First-principles data

1. wz-Al0.67Sc0.33N with a cation-site Y concentration of 16.7%, σ = 0, Al24Sc16Y8N48 SQS (one configuration), homogeneous P reversal, wurtzite → h-BN-like → inverted wurtzite: GGA-PBEsol (remark: the same calculation in r2SCAN+rVV10 missed its lab check; real films switch at far lower fields) intrinsic switching field from the maximum slope of the energy path, forward 7.8 MV/cm, intrinsic Ec from the steepest slope of the path (backward) 8.4 MV/cm
2. wurtzite AlN with Sc on 12.5% of the cation sites, stress-free, one quasi-random Al42Sc6N48 cell, uniform polarization reversal through the layered hexagonal structure: GGA-PBEsol (remark: the same calculation in r2SCAN+rVV10 missed its lab check; real films switch at far lower fields) intrinsic switching field from the maximum slope of the energy path, forward 19.6 MV/cm, intrinsic Ec from the steepest slope of the path (backward) 19.6 MV/cm
3. Pca2₁ ZrO2 with 6.25% Te on the cation sites, stress-free, one Zr30Te2O64 SQS, homogeneous ferroelectric reversal, oxygen shifting across the cation planes via the Pbcm phase: r²SCAN (remark: the same calculation in r2SCAN+rVV10 missed its lab check; real films switch at far lower fields) intrinsic switching field from the maximum slope of the energy path, forward 15.9 MV/cm, intrinsic Ec from the steepest slope of the path (backward) 17.1 MV/cm
4. polar orthorhombic (Pca21) HfO2 with Si on 6.25% of the cation sites, (001) film at -2% biaxial strain, one quasi-random Hf30Si2O64 cell, uniform polarization reversal with oxygen crossing the cation planes, through Pbcm: r2SCAN+rVV10 (remark: this method missed its lab check; real films switch at far lower fields) intrinsic switching field from the maximum slope of the energy path, forward 20.7 MV/cm, intrinsic Ec from the steepest slope of the path (backward) 19.9 MV/cm
5. polar orthorhombic ZrO2 (space group 29) with cation-site Mg at 3.12% and compensating O vacancies on 1.56% of the O sublattice, (001) film, -2% biaxial strain, Zr31MgO63 SQS cell, homogeneous polarization switching via Pbcm with O crossing the cation planes: r2SCAN+rVV10 (remark: this method missed its lab check; real films switch at far lower fields) intrinsic switching field from the maximum slope of the energy path, forward 13.5 MV/cm, intrinsic Ec from the steepest slope of the path (backward) 13.5 MV/cm
6. ZrO2:(Gd,F) in the polar Pca2₁ phase, 3.12% cation-site Gd and 1.56% anion-site F, stress-free, one SQS (Zr31GdO63F), homogeneous switching, polar layers become spacers and spacers become polar: r²SCAN (remark: the same calculation in r2SCAN+rVV10 missed its lab check; real films switch at far lower fields) intrinsic switching field from the maximum slope of the energy path, forward 10.1 MV/cm, intrinsic Ec from the steepest slope of the path (backward) 8.0 MV/cm
7. Hf0.5Zr0.5O2:(Nb,N) in the polar Pca2₁ phase, 6.25% cation-site Nb and 3.12% anion-site N, stress-free, one Hf15Zr15Nb2O62N2 SQS, homogeneous ferroelectric reversal, oxygen shifting across the cation planes via the Pbcm phase: GGA-PBEsol (remark: the same calculation in r2SCAN+rVV10 missed its lab check; real films switch at far lower fields) intrinsic switching field from the maximum slope of the energy path, forward 15.9 MV/cm, intrinsic Ec from the steepest slope of the path (backward) 15.6 MV/cm
8. Pca2₁ Hf0.5Zr0.5O2 with 6.25% Si on the cation sites, (001) film, -3% biaxial strain, Hf15Zr15Si2O64 SQS cell, homogeneous polarization switching via Pbcm with O crossing the cation planes: DFT-LDA (remark: the same calculation in r2SCAN+rVV10 missed its lab check; real films switch at far lower fields) intrinsic switching field from the maximum slope of the energy path, forward 24.8 MV/cm, intrinsic Ec from the steepest slope of the path (backward) 17.4 MV/cm